amorphous InZnO_x (In/Zn = 1/2), In atom (with a share of the trapped electrons; neighbours O at 2.17, 2.20, 2.34 and 2.45 Å; nearest metal Zn at 2.68 Å; 2.53 Å from the defect) at interstitial H (charge -1; as a hydroxyl; nearest metals Zn at 2.5 Å, Zn at 2.5 Å, In at 2.5 Å, Zn at 2.6 Å and Zn at 2.8 Å) by r2SCAN (remark: not checked against measurements; a learned potential made the glass; metals trap two of the electrons, and in HSE06 such forms are almost never as stable as charge +1; without the cell's charged background, about 0.2 eV higher per unit of positive charge; with the core hole its sign may differ) -> initial-state In 1s core-level binding energy shift relative to the In average in the defect-free film 0.48 eV, defect-induced initial-state shift in the In 1s binding energy of the same atom 0.29 eV
H-transfer step from adsorbed CH3NC(CH3)NCH to the Ru(0001) surface, CH3NC(CH3)NCH* → CH3NC(CH3)NC* + H* by optB88-vdW//rev-vdW-DF2 (remark: not checked against measurements) -> reaction energy for separately adsorbed reactants and products -0.08 eV
Zn interstitial in a-Ta50Si20N30, largest interstitial voids as initial sites, relaxed, arithmetic mean over sites by PBEsol on r2SCAN geometries (remark: the same calculation in r2SCAN missed its lab check; a learned potential made the glass; some hops don't start from their lowest state; some hops end in hardly any well; single hops understate the barrier to diffusion) -> Em of the easiest single hop 1.14 eV, transition-state solution energy for the easiest hop, relative to bulk zinc 1.95 eV
the reaction cyclo[CH(O)CHCH2CHCHCH]* + O* → cyclo[CH(O)CHCHCHCHCH]* + OH* on Ir(111) by rev-vdW-DF2 (remark: not checked against measurements) -> reaction energy for separately adsorbed reactants and products -0.03 eV
Ni-Al compound NiAl [Pm-3m], step edge parallel to [1-10] between (110) terraces, unreconstructed monolayer-high step on vicinal (3 3 -1) with 8.6 Å wide terraces, second most favorable edge termination in PBEsol at the midpoint of the chemical potential range, 7-fold Ni as its least coordinated atom, Al-deficient by 0.5 atoms per step repeat compared with bulk plus terraces by r2SCAN+rVV10 on rescaled PBEsol geometries (remark: rough, as it depends on the slab's thickness; such dipoles came out smaller than the few measured ones) -> electric dipole moment of one repeat length of step (positive for work function change ΔΦ < 0) 0.132 D
CH2CHCHCH2* dissociation to CH2CHCHCH* + H* on the TiN(100) surface exposing both N and Ti by r2SCAN+rVV10//rev-vdW-DF2 (remark: not checked against measurements) -> reaction energy for separately adsorbed reactants and products 1.54 eV
dimerized 2×1 (100) surface of Si0.5Ge0.5 with one hydrogen atom chemisorbed on each dimer atom, band of the bend of GeH bonded to three Si (2 modes per cell), cell area 1.2 nm² by r2SCAN+rVV10 (remark: not checked against measurements; this method's intensities are noisy on Si and Ge, and weak ones by twofold or more; one random arrangement of the alloy) -> out-of-plane IR intensity per cell 0.3 km/mol
single Mo adatom on 1.5% biaxially tensile-strained Ta(110) by transition-state theory on PBEsol with r2SCAN+rVV10's prefactor (remark: not checked against measurements) -> jump rate per path along the easiest diffusion direction at 25 °C 7.3 s⁻¹, jump rate per path along the easiest diffusion direction at 100 °C 1600 s⁻¹, jump rate per path along the easiest diffusion direction at 250 °C 710000 s⁻¹, jump rate per path along the easiest diffusion direction at 400 °C 2.1e+07 s⁻¹
amorphous InGaO_x (In/Ga = 1/5), O atom (bonded to 1 In and 2 Ga; 2.04 Å from the defect) at interstitial H (charge +1; as a hydroxyl; nearest metals In at 2.4 Å, Ga at 2.5 Å, In at 2.6 Å, Ga at 3.0 Å and Ga at 3.4 Å) by r2SCAN (remark: such values missed their lab check; a learned potential made the glass) -> ¹⁷O NMR quadrupolar coupling parameter C_Q -4.27 MHz, EFG asymmetry parameter η 0.86
gas-phase reaction NbCl4(NiPr2) → NbCl4 + NiPr2 by a collision-limit estimate on r2SCAN-D4//PBE0-D3(BJ) (remark: not checked against measurements) -> upper-bound log10 k(p→∞) at 200 °C, with k in s⁻¹ -5.9, upper-bound log10 k(p→∞) at 300 °C, with k in s⁻¹ -1.3, upper-bound log10 k(p→∞) at 400 °C, with k in s⁻¹ 1.9
gas-phase ion-pair formation e⁻ + Mo(EtCp)H2 → MoH2⁺ (rearranged) + EtCp⁻ + e⁻ by r2SCAN-D4//ωB97X-D3(BJ) (remark: not checked against measurements) -> thermochemical threshold at 0 K 8.96 eV
anatase-phase TiO2 with 2 Ti replaced by Sc and 2 O replaced by F in a cell of 8 formula units, stress-free C2/m cell, most stable atomic arrangement found by r2SCAN+rVV10 (remark: not checked against measurements) -> smallest unit cell dimension 3.802 Å, middle lattice parameter 3.850 Å, largest lattice constant 9.838 Å, formula unit volume Vfu 35.99 Å3, largest deviation of an atom from its ideal position 0.30 Å
cubic diamond (C), substitutional Li atom (LiC), q = +1, spin moment 2 μB, Li relaxed off-site, defect density 1e20 cm⁻³, without phonon-carrier scattering by HSE06 (partly with r2SCAN force constants) + T-matrix and Boltzmann transport (remark: the same calculation in r2SCAN missed its lab check on dopants that give free carriers; leaves out scattering by the defect's spin or reorientation; from a small supercell, whose images affect the defect strongly; rough, as a distortion around the defect is nearly unstable) -> κL reduction at 300 K 73 %, extra thermal resistivity at T = 300 K 1.0 m K/kW
Cu substituting for Al at the coincidence interface of Al-terminated θ-CuAl2(001) with TiN(001), 0.72 nm² per antisite atom, 1:4 surface unit cells, rotation angle 0°, misfit strains of 0.3% and 0.3% taken up by TiN by r2SCAN (remark: this method missed its lab check; an idealized interface, with no sites tried inside the TiN) -> ΔW_sep per antisite (Rice–Wang), antisite on the CuAl2 fracture surface, negative if embrittling 0.17 eV, ΔW_sep per area (antisite on the CuAl2 fracture surface) 0.04 J m-2
gaseous Zn(OtBu)2, name: bis(tert-butoxo)zinc by ωB97M-V without VV10//ωB97X-D3(BJ) (remark: not checked against measurements) -> α_iso (static, electronic) 19.7 Å3
α-cristobalite SiO2(101) with a surface NH2 density of 4.9 nm⁻², MoCl5 adsorbed, 1.63 nm² supercell by rev-vdW-DF2//r2SCAN+rVV10 (remark: not checked against measurements; the slab has a lower form; the surface is metastable, as it has a lower form) -> energy of molecular adsorption, with negative values meaning bound -1.42 eV